Calculated properties

With MACE-MPA-0 (machine-learned potential), we obtain for a neutral missing germanium atom (VGe) (next to 1 Ge, 6 Pt and 1 Si) in Pt$_{8}$Ge$_{3}$Si$_{5}$ (Pm) (32-atom supercell, referenced to the pure elements) a formation energy of 0.7 eV.

Experiment gives TiO2 (rutile, P42/mnm) an electron affinity of 4 eV (single crystal, derived from Au barrier height, assuming effective mass 9 m0, Au Schottky barrier). With PW91, we obtain for a (001)-oriented surface of rutile TiO$_{2}$ (4.5 Å slab) an electron affinity of 4.2 eV.

With PBE, we obtain for a (100)-oriented surface of Y$_{2}$Si$_{3}$N$_{4}$O$_{3}$ (P-42$_{1}$m) (11.4 Å slab) (remark: doubtful: it includes the strain energy of another functional's geometry) a surface energy of 2.4 J/m2.

With PBE, we obtain for Ag$_{4}$BrCl$_{3}$ (Pm-3m) a density of 5.615 g/cm³, a mean distance to the nearest neighbour of 2.837 Å, a lattice constant a of 5.674 Å, a mean distance from Cl to its 6 nearest neighbours of 2.837 Å and a mean distance from Br to its 6 nearest neighbours of 2.837 Å.

With PET-OMat-S (machine-learned potential), we obtain for Li$_{4}$WO$_{4}$ (I4/m) a volume of 11 Å³/atom.

With LAK, we obtain for a (100)-oriented surface of β-NaFeO2-type MgSiN$_{2}$ (13.3 Å slab) an ionization potential of 5.0 eV.

With HSE06, we obtain for a (010)-oriented surface of SnGe (Imm2) (d$_{slab}$ = 7.2 Å, hydrogen termination) a calculated smallest direct gap of 0.673 eV.

With r2SCAN+rVV10, we obtain for a (100)-oriented surface of LaRhGe$_{3}$ (I4mm) (4.4 Å slab) a work function of 4.3 eV.

Calculations on a neutral carbon interstitial defect (C$_{i}$) in Be$_{12}$Pt (I4/mmm) (52-site supercell) with LDA yield a density of states within about 0.4 eV of the Fermi level of 0.160 states/eV per atom.

Calculations on an ultrathin sheet of HfPt$_{3}$S$_{3}$Te$_{3}$Se$_{2}$ with PBE (remark: doubtful: it includes the strain energy of another functional's geometry) yield an energy of mixing from HfPt3S3Se5 and HfPt3S3Te5 as such sheets of -4.507 meV/atom.

Calculations on a neutral missing nitrogen atom (VN) (site 3 of 8) in Ge$_{5}$SiN$_{8}$ (Pm) (28-atom supercell, referenced to the pure elements) with PBEsol+D3 (remark: doubtful: it includes the strain energy of another functional's geometry) yield a formation energy of 2.7 eV.

With PBE+rVV10L, we obtain for an ultrathin sheet of NbSSe (P6$_{3}$mc) (thickness of 2 layers) (remark: doubtful: it includes the strain energy of another functional's geometry) a cleavage energy of 0.3 J/m2.

Calculations on chlorine substituting for sulfur (ClS) in shandite-type Rh$_{3}$Pb$_{2}$S$_{2}$ (on 1 of 8 sublattice sites) with r2SCAN yield a substitution energy of 0.4 eV.

Calculations on a (001)-oriented surface of rock-salt NbC (Fm-3m) (4.5 Å slab) with PBEsol yield a density of states within about 0.2 eV of the Fermi level of 0.360 states/eV per atom.

Calculations on the (11-20) surface of AuInTe2 (P3m1) (9.1 Å film) with PBE+D3(BJ) yield a calculated smallest direct gap of 0.922 eV.

Calculations on a neutral missing ruthenium atom (VRu) (site 1 of 4) in Ru$_{4}$PdNi$_{3}$Si$_{4}$ (Pm) (24-site supercell) with rev-vdW-DF2 yield a density of states within about 0.4 eV of the Fermi level of 0.701 states/eV per atom.

Calculations on nickeline (NiAs) (P63/mmc) with PBEsol yield a density of states within about 0.4 eV of the Fermi level of 0.611 states/eV per atom.

Calculations on a (10-10)-oriented surface of Ta$_{2}$NbN$_{3}$ (P-62m) (9.0 Å slab) with PBEsol yield a work function of 4.7 eV.

As measured, SnS (Pnma) has a formation enthalpy of -100 kJ/mol (298 K). With PBE, we obtain for alpha-SnS a formation energy of -0.5 eV/atom.

Calculations on yttrium substituting for hafnium (YHf) (site 2 of 3) in Hf$_{3}$W$_{3}$Al$_{2}$C$_{4}$ (P3m1) (on 1 of 12 sublattice sites) with PBEsol (remark: doubtful: the cells may differ in a second way, such as a distortion that only some of them made, so their differences needn't come from the stated change) yield a lattice constant a of 3.139 Å, a lattice constant c of 19.09 Å, a mean distance from the doped site to its 3 nearest neighbours of 2.376 Å and a change in volume per atom of 1.103 %.

With optB88-vdW, we obtain for TaSeTe (R3m) a calculated band gap of 0.0 eV.

Calculations on a neutral Mo-on-Nb antisite in NbMoSSe3 (P3m1) (24-atom cell, from the pure elements) with PBE (remark: doubtful: it includes the strain energy of another functional's geometry) yield a formation energy of 0.5 eV.

Calculations on titanium substituting for vanadium (Ti$_{V}$) in Na$_{3}$VO$_{4}$ (I-42m) (on 1 of 4 sublattice sites) with PBE yield a calculated widest gap near the Fermi level of 3.694 eV and a calculated gap between filled and empty levels of 0.036 eV.

Experiment gives Li2O (Fm-3m) a static permittivity of 6 (at 7-15 GHz, before irradiation, microwave cavity perturbation). With PBEsol, we obtain for Li2O (Fm-3m) a static dielectric constant of 7.

Calculations on a (001)-oriented surface of Hf$_{2}$TiC$_{3}$ (Immm) (14.3 Å slab) with PBEsol yield a work function of 3.5 eV.

Calculations on the (11-20) surface of CdHgS2 (R3m) (8.4 Å film) with PBE yield a surface energy of 0.3 J/m2.

Calculations on a sheet of HfSSe (P2/m) (1 layer) with HSE06@PBE yield a calculated band gap of 1.4 eV.

With optB88-vdW, we obtain for the (110) surface of TiVGe4 (F222) (8.5 Å film) a magnetic moment of 0.2 μB/atom.

With PBEsol, we obtain for a (001)-oriented surface of cubic Na$_{3}$SbS$_{4}$ (7.1 Å slab) an ionization potential of 6.4 eV.

With r2SCAN, we obtain for vanadium substituting for niobium in TaNbC$_{2}$ (R-3m) (on 1 of 7 sublattice sites) a lattice constant a of 3.153 Å, a lattice constant c of 15.45 Å, a mean distance from the doped site to its 6 nearest neighbours of 2.215 Å and a change in volume per atom of -1.086 %.

With PBE, we obtain for phosphorus substituting for silicon (PSi) (site 5 of 7) in Sn$_{2}$Ge$_{3}$Si$_{7}$ (P3m1) (on 1 of 21 sublattice sites) a density of states within about 0.4 eV of the Fermi level of 0.154 states/eV per atom.

With PBEsol, we obtain for a (010)-oriented surface of CrAlB$_{3}$ (Cm) (7.3 Å slab) (remark: doubtful) a density of states within about 0.2 eV of the Fermi level of 0.428 states/eV per atom.